Simulation summary

At the LC-ωPBE-D3(BJ)/SMD//B3LYP-D4 level, H3O⁺-assisted hydrolysis of In(OH)2(H2O)–OIn(OH)2(H2O) (a cluster mimicking In2O3) at the In–O bond in water (hydrolytic pathway, 1 M etchant, 3 added explicit waters) (remark: this method missed its lab check; the change with temperature is unreliable; the metal has fewer neighbors than in many solids, so may react far more easily than its film; the metal may hold too few waters; ωB97M-V's barriers on metals are below measured ones; forms with a further bridge, which can be much lower, were left out) shows a log10(k_Eyring/s⁻¹) per bond at 80 °C with 1 mol/L etchant of 6.3 and a log10(k_Eyring/s⁻¹) per bond at 160 °C with 1 mol/L etchant of 7.7.
According to HSE06-D3(BJ)//r2SCAN+rVV10 with a ωB97M-V cluster correction, the reaction Ge2H6(g) → Ge2H5* + H* (dissociative adsorption) at the two atoms of the upper terrace's last dimer (bare Si and bare Si) on 2×1-reconstructed Si(001) with rebonded SB steps, otherwise H-terminated (4.73 nm² surface cell) (remark: not checked against measurements) has an adsorption energy before reaction, E(adsorbed) − E(separated) of -0.49 eV and a reaction energy relative to the separated reactants of -2.74 eV.
According to PBEsol ΔSCF on r2SCAN+rVV10 geometries, a C atom (bonded to 2 H, and to N and Ti of the surface) of intact adsorbed CH2 on clean TiN(100) surface (coverage 0.86 × 10¹⁴ cm⁻²) (remark: its lab check passed, but had no case like this) has a C 1s binding energy (referenced to the Fermi level, calibrated to one measured line) of 284.81 eV.
According to rev-vdW-DF2//r2SCAN+rVV10, the reaction NH3(g) → N(surface) + 3/2 H2(g) on CoSi2(111) with Si–Co–Si trilayer termination and 8.2 N atoms nm⁻² adsorbed on the initially clean surface (1.10 nm² surface cell) (remark: not checked against measurements; a rebuilt layer, which a real surface needn't reach) has a mean reaction energy between zero coverage and this coverage of -0.12 eV.
At the r2SCAN+rVV10 level, a shorted capacitor of polar (Pca21) Hf0.5Zr0.5O2 (001) on Ti-ended TiN(111) and under Mo(110) (8 cation planes thick, ordered alloy, rock-salt TiN and bcc Mo strained to fit the film, abrupt single-domain model, polarization counted from cubic fluorite, polarized away from the top interface, at the interface that the polarization points toward) (remark: not checked against measurements; the film became distorted at an interface; the film reconstructed here) shows a d(outermost film cations–first electrode plane) of 2.64 angstrom, a vertical buckling in the electrode's terminating layer at the interface of 0.19 angstrom, a Bader charge per unit area of the electrode half nearer the interface of 5.90 e/nm², an average net charge on the film's outermost oxygen atoms from Bader analysis of -1.42 e and a height of the film's outermost O atom relative to its last cation plane of 1.56 angstrom.
At the LAK with a full core hole on r2SCAN geometries level, an O atom (neighbours Zn at 1.94 Å (which has 4 O), Zn at 1.97 Å (4 O), In at 2.08 Å (5 O), Zn at 2.47 Å (5 O); 3.86 Å from the defect) at an O vacancy (charge +2; the missing O was bonded to 1 In and 3 Zn; nearest metals Zn at 1.9 Å, Zn at 2.1 Å, In at 2.5 Å, Zn at 2.6 Å and Zn at 3.1 Å) in amorphous In-Ga-Zn-O (In:Ga:Zn = 2:1:3) (broadening width 1 eV, energies corrected to reproduce the experimental peak in ZnO) (remark: such values missed their lab check; a learned potential made the glass) shows an O K-edge absorption threshold (taken at a cross-section of 0.25 Mb) of 531.24 eV, an O K-edge XAS intensity-weighted average energy (IWAE, 528–548 eV) of 538.19 eV, a photon energy of the 1st of 3 absorption maxima at the oxygen K edge of 533.9 eV, an O K-edge absorption peak energy (2nd of 3 peaks) of 536.7 eV and an energy of the 3rd of 3 peaks in the O K-edge XAS spectrum of 539.4 eV.
According to r2SCAN+rVV10, (Sc, N)-codoped rock-salt MgO (2 Sc replacing Mg, 2 N replacing O, 16 formula units) (lowest arrangement found, stress-free, space group Fmmm, pseudocubic axes a ≤ b ≤ c) (remark: not checked against measurements) has an a-axis length of 4.235 angstrom, a b of 4.249 angstrom, a lattice parameter c of 4.249 angstrom, a V per formula unit of 19.12 Å^3 and a largest absolute difference between a cell angle and 90° of 0.2 deg.
According to rev-vdW-DF2//r2SCAN+rVV10, the removal of one surface atom as H2O(g) on initially bare α-Al2O3(1-102), after adsorbing 8.2 HF per nm² (1.22 nm² cell) (remark: not checked against measurements; an upper bound) has a minimum removal energy over the sites sampled, any ligands coming from the surface of 2.60 eV.
At the harmonic transition-state theory on RPBE//rev-vdW-DF2 level, the dissociation of adsorbed Ru(PF3) into adsorbed Ru and adsorbed PF3 on the mixed Al/Ru-terminated RuAl(110) surface shows a log10 k_fwd (s⁻¹) at 200 °C of 8.5, a log10 k_fwd (s⁻¹) at 300 °C of 9.1, a log10 k_fwd (s⁻¹) at 400 °C of 9.6 and a lg(k_rev/s⁻¹) at 300 °C, site-normalised, unit coverages of 5.3.
According to r2SCAN on HSE06 geometries, gallium substituting for silicon paired with a silicon-on-carbon antisite defect in 4H-CSi (4H polytype, charge 0, spin 1/2, on the hexagonal site of Si and the quasi-cubic site of C, about Cs symmetry, nucleus: C with 3 Si at 1.86 to 1.87 Å and 1 Ga at 1.96 Å, 3.21 Å from the atom with the most spin, mean of 2 alike) has a Voronoi spin population of the atom of 0.072 electrons.
According to GGA-PBEsol, Hf0.5Zr0.5O2 in space group Pca2₁ (No. 29) (+2% biaxially strained (101) film, disorder represented by a single Hf16Zr16O64 SQS, concerted polarization flip along the tetragonal pathway) (remark: the same calculation in r2SCAN+rVV10 missed its lab check; the tetragonal structure is distorted; real films switch at far lower fields) has an intrinsic coercive field from the maximum slope of the switching path, forward of 10.3 MV/cm and an intrinsic switching field from the maximum slope of the energy path, backward of 9.9 MV/cm.
According to HSE06 on r2SCAN geometries, an O atom (bonded to 3 Ga; 3.54 Å from the defect) at an O vacancy (charge 0; the missing O was bonded to 3 Ga; nearest metals Ga at 1.6 Å, Ga at 1.7 Å, Ga at 1.8 Å, Ga at 3.2 Å and Ga at 3.4 Å) in non-crystalline Ga2O3 (remark: such values missed their lab check; a learned potential made the glass) has a ¹⁷O NMR quadrupolar coupling parameter C_Q of 5.93 MHz.
According to rev-vdW-DF2, HCOOH adsorbed on PF3-precovered Rh(111) with 3.0 PF3 per nm² (surface cell area 1.01 nm²) has a minimum bond length from adsorbed-species oxygen to surface rhodium of 2.15 angstrom, a longest O–C bond in the adsorbed species of 1.31 angstrom, a length of the C–H bond in the adsorbed state of 1.10 angstrom and a length of the O–H bond in the adsorbed state of 1.02 angstrom.
According to r2SCAN+rVV10, a freestanding (100)-oriented tetragonal ZrO2 (P42/nmc) thin film with a thickness of 8 cation layers (orientation given for a 3.6 × 3.6 × 5.2 Å bulk cell, 2×1 slab cell, adsorbate-free) (remark: this method missed its lab check; it may have no barrier to the lower form; only metastable) has an interlayer relaxation between cation layers 1 and 2 relative to the bulk (numbered from the surface with the higher vacuum level) of -10.3 %, an interlayer relaxation between cation layers 2 and 3 relative to the bulk (numbered from the surface with the higher vacuum level) of 8.3 %, an interlayer relaxation between cation layers 3 and 4 relative to the bulk (numbered from the surface with the higher vacuum level) of -2.0 %, an interlayer relaxation between cation layers 4 and 5 relative to the bulk (numbered from the surface with the higher vacuum level) of 2.8 %, an interlayer relaxation between cation layers 5 and 6 relative to the bulk (numbered from the surface with the higher vacuum level) of -2.9 % and an interlayer relaxation between cation layers 6 and 7 relative to the bulk (numbered from the surface with the higher vacuum level) of 9.5 %.
According to HSE06 ΔSCF on r2SCAN+rVV10 geometries, an O atom (bonded to O, and to In of the surface) of intact adsorbed O2 on clean InP(110) surface (coverage 0.68 × 10¹⁴ cm⁻²) (remark: its lab check passed, but had no case like this; a bond of the surface opens; less sure, as electrons probably drifted into a level that the hole pulls down) has a binding energy Eb of the oxygen 1s level with respect to the vacuum level of the surface without adsorbates (calibrated to one measured line) of 535.85 eV.
At the transition-state theory with Eckart tunneling on PW6B95-D3(BJ)//ωB97X-D3(BJ) level, the protolytic elimination of HBr from WBr5 + CH3OH to form W(CH3O)Br4 in the gas phase (remark: the same calculation in ωB97M-V missed its lab check on rates; strong spin-orbit coupling is left out) shows a decadic logarithm of the reaction rate constant in cm³ per molecule per second at 100 °C in the high-pressure limit of -15.2, a decadic logarithm of the reaction rate constant in cm³ per molecule per second at 200 °C in the high-pressure limit of -15.1, a decadic logarithm of the reaction rate constant in cm³ per molecule per second at 300 °C in the high-pressure limit of -14.9 and a decadic logarithm of the reaction rate constant in cm³ per molecule per second at 400 °C in the high-pressure limit of -14.8.
According to HSE06 hybrid DFT, substitutional In on the Si site near the a-SiO2/a-InGaZnO4 interface, model 2 (d = 3.0 Å from interface 1 into a-SiO2, local coordination 4 × O) (remark: one site in one model; shallow levels aren't counted; a charge that is stable in HSE06 wasn't tried in r2SCAN) has a stable defect charge at EF − EV = 0, with EV that of a-InGaZnO4 of 1 e and a thermodynamically stable charge state for EF at the a-InGaZnO4 CBM of -1 e.
At the LAK with a full core hole on r2SCAN geometries level, an O atom (neighbours Ga at 1.83 Å (which has 4 O), Ga at 1.84 Å (4 O), Zn at 2.13 Å (4 O); 3.5 Å from the defect) at an O vacancy (charge +2; the missing O was bonded to 1 Ga and 2 Zn; nearest metals Ga at 1.9 Å, Zn at 2.6 Å, Zn at 3.0 Å, Ga at 3.0 Å and Zn at 3.6 Å) in amorphous Ga-Zn oxide (Ga:Zn = 1:2) (1 eV broadening, energy scale calibrated to ZnO's measured peak) (remark: such values missed their lab check; a learned potential made the glass) shows an O K-edge absorption threshold (taken at a cross-section of 0.25 Mb) of 532.11 eV, an O K-edge XAS intensity-weighted average energy (IWAE, 528–548 eV) of 538.50 eV, a photon energy of the 1st of 4 absorption maxima at the oxygen K edge of 534.1 eV, an O K-edge absorption peak energy (2nd of 4 peaks) of 535.8 eV, an energy of the 3rd of 4 peaks in the O K-edge XAS spectrum of 540.0 eV and an energy position of peak 4 of 4 in the O K-edge X-ray absorption near-edge structure of 541.5 eV.
At the LAK on r2SCAN geometries level, an In atom (bonded to 5 O; 3.99 Å from the defect) at an O vacancy with one H 3.3 Å away (charge -1; as H on metal; the missing O was bonded to 3 In; the metals nearest to the vacant site are In at 1.4 Å, In at 1.9 Å, In at 2.3 Å, In at 3.1 Å and In at 3.8 Å) in non-crystalline In2O3 (remark: such values missed their lab check, which had only other elements; a learned potential made the glass; metals trap two of the electrons, and in HSE06 such forms are almost never as stable as charge +1) shows a C_Q(¹¹⁵In) of 311 MHz.
According to r2SCAN meta-GGA, interfacial Al at coincident Ir(111)/TiN(001) (substitutional solute on the Ir sublattice at 0.9 Å from the interfacial plane, 1.02 nm² per solute, 16:11 supercell matching, rotation 4.3°, in-plane strain in TiN of 3.6% and 0.3%) (remark: not checked against measurements; an idealized interface, with no sites tried inside the TiN) has a solute segregation energy, referenced to a substitutional site in bulk Ir (negative values favour segregation) of -0.17 eV.
According to ωB97M-V//r2SCAN+rVV10, hexafluorobutadiene adsorbed on GaN(0001), with NH2 on three in four of the top Ga atoms and NH3 on the rest (coverage 0.95 per nm², reacted: split into C4H2NF5 (with NH2 from the surface, unbound) and F (on Ga), 1 C-F bond opened) (remark: not checked against measurements; the slab has an unscreened polarization field; other products may be lower) has a reactive adsorption energy from the gas (negative if exothermic) of -2.34 eV.
According to ωB97X-D3(BJ), the transition state for the gas-phase ligand-exchange reaction WCl5 + GeH4 → WHCl4 + GeH3Cl (on the doublet potential energy surface) has an incipient Ge–Cl bond distance of 2.47 angstrom and a Mayer bond order of the forming Ge-Cl bond of 0.50.
At the GGA-PBEsol level, polar orthorhombic (Pca21) ZrO2 with Ce on 6.25% of the cation sites (clamped to the polar phase's (001) plane at +2% biaxial strain, in its own lowest orientation, one quasi-random Zr30Ce2O64 cell) (remark: not checked against measurements) shows a smallest pseudocubic lattice constant of 5.012 angstrom, a second-longest pseudocubic lattice parameter of 5.179 angstrom and a longest pseudocubic lattice constant of 5.379 angstrom.
According to HSE06 hybrid DFT, a Si atom (bonded to 1 H at 1.59 Å and 3 Si at 2.33 to 2.34 Å; bonded to the added H; 8.6 Å into the Si from the other interface) at interstitial H (charge +1; 8.3 Å into the Si from the interface) in a stack of SiO2/Si(001) (model 3) (remark: one small model of the interface) has a ground-state IAO charge of Si of 0.23 e.
According to HSE06 hybrid DFT, scandium substituting for lanthanum in hexagonal La2O3 (charge -1, spin 1/2, about Cs symmetry, nucleus: La with 7 O at 2.33 to 2.77 Å, 6.73 Å from the atom with the most spin, mean of 2 alike) (remark: hardly checked against measurements for such a metal; the cell is far too small for this state; the orbital term is left out, and may be large; the isotropic part lacks core polarization) has a ¹³⁹La Fermi contact hyperfine coupling of 13.8 MHz and an anisotropic HF constant b of ¹³⁹La (defined by A∥ = a + 2b) of -0.25 MHz.
At the PBEsol on r2SCAN geometries level, vacancy-mediated migration of potassium in AlNi in Pm-3m, no. 221 (on the Ni sublattice, in a pair with one Ni vacancy) (remark: not checked against measurements; may not be converged with the cell's size) shows an impurity–vacancy binding energy (positive if attractive) of 0.24 eV.
According to DD-RSH-CAM, Nb on Al's site in luzonite Ga3AlAs4 in P-43m (an ordered alloy) (remark: less sure for a partly filled d or f shell) has a (0/1+) donor level above the valence band of 0.39 eV and a (0/1+) donor level below the conduction band of 1.51 eV.
According to ωB97M-V//ωB97X-D3(BJ), the gas-phase dissociative electron attachment e⁻ + Mg(tBu)2 → Mg(tBu) + tBu⁻ (remark: not checked against measurements) has a thermodynamic threshold (T = 0 K) of 2.10 eV.
At the HISS level, gallium on a lattice site paired with sulfur on a lattice site in Ge (N↑ − N↓ equivalent to 1 μB at q = 0 and 0 μB at q = -1) (remark: it has rearranged away from the named sites; such values missed their lab check) shows a Franck–Condon energy EFC in final charge state 0, from the ground-state geometry of initial charge state -1 of 0.62 eV and a Franck–Condon energy EFC in final charge state -1, from the ground-state geometry of initial charge state 0 of 0.31 eV.
According to LAK on r2SCAN geometries, an O atom (bonded to 2 In and 1 Ga; 3.53 Å from the defect) at interstitial H (charge -1; as H on metal; nearest metals Ga at 1.6 Å, Ga at 1.8 Å, Ga at 2.9 Å, Ga at 3.1 Å and In at 3.2 Å) in amorphous In-Ga-O with In:Ga = 1:2 (remark: such values missed their lab check; a learned potential made the glass; usually not the lowest form at this charge; includes a lasting rearrangement of the glass) has a ¹⁷O NMR quadrupolar coupling parameter C_Q of 4.50 MHz.
According to DD-PBE0 on r2SCAN+rVV10 geometries, perovskite BaZrO3 with 1 Nb for Zr and 1 N for O in 8 formula units (lowest arrangement found, stress-free, space group P4) (remark: not checked against measurements) has a theoretical band gap of 4.10 eV.
According to rev-vdW-DF2, H atom transfer from adsorbed AlH2 to the Al-terminated Ni2Al3(10-11) surface, leaving AlH* has an Al-H bond length in the transition state (breaking bond) of 3.00 angstrom, an imaginary frequency of the transition state (magnitude, rigid slab) of 263 cm-1 and a ΔZPE‡ (forward) of -0.07 eV.